Task: estimate the r2SCAN ΔSCF on r2SCAN+rVV10 geometries result for an O atom (bonded to C, and to Al of the surface) of intact adsorbed COS on bare α-Al2O3(0001) (coverage 0.73 per nm²) (remark: not checked against measurements).
Answer: O 1s binding energy shift relative to O bonded to C in gas-phase COS -2.48 eV, O 1s binding-energy shift excluding final-state relaxation, relative to O bound to C in gaseous COS -1.14 eV and final-state relaxation contribution to the O 1s chemical shift from oxygen bonded to carbon in the free COS molecule -1.34 eV

Q: What does LAK on r2SCAN geometries give for a Ga atom (neighbours O at 1.89, 1.89, 1.91 and 1.99 Å; H at 1.86 Å; nearest metal In at 3.10 Å; 1.86 Å from the defect) at an O vacancy holding two H (charge +2; as one H on metal and a hydroxyl; the missing O was bonded to 3 In and 1 Ga; nearest metals Ga at 2.0 Å, In at 2.1 Å, In at 2.2 Å, In at 2.4 Å and In at 3.6 Å) in amorphous In-Ga-O with In:Ga = 3:1 (remark: such values missed their lab check; a learned potential made the glass)?
A: The C_Q(⁷¹Ga) is 18.8 MHz and the asymmetry parameter η of the electric field gradient tensor is 0.41.

Q: What does LAK ΔSCF on r2SCAN geometries give for a Ga atom (with a share of the trapped electrons; neighbours O at 1.87, 1.88 and 1.98 Å; nearest metal In at 2.64 Å; 1.83 Å from the defect) at an O vacancy (charge 0; the missing O was bonded to 2 In, 1 Ga and 1 Zn; nearest metals In at 1.7 Å, Ga at 1.8 Å, In at 2.7 Å, Zn at 2.7 Å and Ga at 3.6 Å) in amorphous mixed oxide of indium, gallium and zinc in the atomic proportions 3:1:2 (remark: not checked against measurements; a learned potential made the glass)?
A: The core-electron binding energy shift ΔCEBE of Ga 2p from the Ga mean in the defect-free film is -0.52 eV.

Q: What does HSE06 ΔSCF on r2SCAN geometries give for the (Mg_Hf + S_O) complex in monoclinic hafnium oxide (P21/c, No. 14) (charge -2, on the O site with 3 Hf at 2.04 to 2.14 Å, atom: S with 1 Mg at 2.32 Å, 4 Hf at 2.39 to 3.12 Å and 6 O at 2.74 to 2.94 Å, part of the defect) (remark: such values missed their lab check, which had only other elements)?
A: The S 2p core-level shift with respect to S_O in the 0 charge state is -0.82 eV.

Task: estimate the DD-PBE0 on HSE06 geometries result for the (Au_Si + S_Si) complex in diamond cubic silicon (defect charge +1, total spin 1, approximate point group C3v) (remark: the ground state is unsure).
Answer: total net spin on gold atoms 0.36 electrons, total net spin on sulfur atoms 0.02 electrons and total net spin on silicon atoms 1.62 electrons

Task: estimate the r2SCAN on HSE06 geometries result for Mg on Si's site next to P on C's site in 4H-SiC (P63mc) (4H polytype, charge +2, spin 3/2, on the quasi-cubic site of C and the quasi-cubic site of Si, about C3v symmetry, nucleus: Si with 4 C at 1.85 to 1.93 Å, 1.89 Å from the atom with the most spin, mean of 3 alike).
Answer: atomic spin population (Voronoi partitioning) 0.010 electrons

Task: estimate the r2SCAN meta-GGA result for Sn dopant on the Ga sublattice at the As-core Lomer dislocation (pure edge) in cubic gallium arsenide (F-43m, No. 216) (Burgers vector 1/2⟨110⟩, line along ⟨110⟩, glide plane (001), core structure: 5/7 ring, one defect per 16.0 Å of line) (remark: the crystal between the cell's cores is strongly sheared).
Answer: distance between Sn and its closest neighboring atom at the core, charge +1 2.56 angstrom, net atomic charge of Sn at the dislocation core from Löwdin population analysis, charge state +1 0.49 e, lowest-energy site to core center distance (q = +1) 9.6 angstrom and excess Voronoi volume, in the undecorated dislocation core, of the lowest-energy site for defect charge +1 1.2 %

Task: estimate the RPBE result for a single Co adatom on Cu(110) under 1.5% of biaxial compression (remark: not checked against measurements).
Answer: lowest hopping diffusion barrier 0.329 eV, Ed (hopping, second easiest direction) 1.276 eV and barrier for replacement of a surface-layer atom by the adatom (exchange process) 0.258 eV

Task: estimate the PBEsol on HSE06 geometries result for the (Hf_Al + Sc_Al) complex in 2H-aluminum nitride (charge 0, spin 1/2, about C1 symmetry, nucleus: Al with 4 N at 1.84 to 1.91 Å, 3.14 Å from the atom with the most spin) (remark: the isotropic part lacks core polarization).
Answer: isotropic component of the aluminum-27 hyperfine interaction 20.6 MHz and axial part b of the aluminum-27 hyperfine interaction (A∥ = A_iso + 2b) 0.73 MHz

Task: estimate the HISS result for a Si vacancy near the Si2N2O/Si(001) interface (3.5 Å into the Si from interface 2, at a site bonded to 4 Si) (remark: one site in one model; a nearby site is lower; a lower state of another sort isn't counted; includes a wider rearrangement of the stack; the carrier is trapped on other atoms nearby; not converged with the cell's size; the same calculation in HSE06 missed its lab check).
Answer: Hubbard U of the defect level, U_eff, with q = -1 as the middle charge state 0.28 eV

Task: estimate the r2SCAN molecular dynamics result for one impact of a neutral 25 eV Xe atom on pristine Mo(110) (incident perpendicular to a 0 K slab, targeted 0.1 Å from the uppermost Mo atom, undeflected path passing 0.10 Å from a top Mo atom and 1.47 Å from one 2.1 Å below the top, at the instant of peak force on the projectile) (remark: the total energy wasn't well conserved; one trajectory, not a mean).
Answer: projectile's kinetic energy 6.39 eV

Task: estimate the DD-r2SCAN result for the (Be_Ga + Si_Ga) complex in wurtzite gallium nitride (P63mc, No. 186) (lowest formation energy configuration for each q) (remark: not checked against measurements).
Answer: lowest eigenvalue of the elastic dipole tensor in charge state 0 (positive for lattice expansion) -16.4 eV, middle principal value of the elastic dipole tensor Pij at q = 0 (positive = expands the crystal) -16.0 eV and largest principal value of the elastic dipole tensor in charge state 0 (positive for lattice expansion) -14.3 eV

Q: What does PBE0-D3(BJ)//ωB97X-D3(BJ) give for the gas-phase dissociation AsMe2(OtBu) → AsMe(OtBu) + CH3 (remark: not checked against measurements)?
A: The bond dissociation energy (BDE) at 0 K is 2.62 eV.

Task: estimate the r2SCAN+rVV10 on rescaled rev-vdW-DF2 geometries result for diffusion of subsurface F toward the Pd(111) surface (adsorbate density 10.1 F nm⁻² (6/cell), subsurface-to-surface path of the weakest-bound atom between its lowest-energy sites, initial depth up to 2.15 Å, remaining adsorbates on the surface) (remark: not checked against measurements; a host atom moved far off its site; metastable, as a structure with a displaced host atom lies lower; the saddle leads to a state with a displaced host atom; not the effective barrier, as the route passes a lower minimum that would trap the atom).
Answer: energy of the saddle point relative to the starting site, without zero-point energy 0.09 eV

Task: estimate the PBEsol on HSE06 geometries result for Pd_Ti in tetragonal strontium titanate (charge -1, spin 1/2, about C1 symmetry, nucleus: O with 1 Ti at 1.94 Å, 1 Pd at 1.99 Å and 4 Sr at 2.62 to 2.89 Å, 1.99 Å from the atom with the most spin) (remark: some of the distortion may be the host's own).
Answer: isotropic hyperfine interaction with the oxygen-17 nucleus -15.3 MHz, ¹⁷O dipolar hyperfine coupling T (A∥ = a_iso + 2T) -2.90 MHz, CQ(¹⁷O) -5.84 MHz and atomic spin population (Voronoi partitioning) 0.016 electrons

Q: What does r2SCAN+rVV10 give for the etch step *RuO2Cl + *Cl → RuO2Cl2(g) (the Ru is an adatom, and takes Cl from the terrace) on Ru(10-10) with 6.5 Cl per nm² on its terrace (0.92 nm² cell) (remark: r2SCAN+rVV10's magnetism here may be an artefact)?
A: The ZPE correction to ΔEr to the separated products is -0.04 eV.